SG4 gives Rb3SeO4H [P-43m] an electron band mass of 1.32 m_e.
DFT-PBEsol predicts that Mg4ZnSe5 [R3m] has an electron band mass of 0.16 m_e.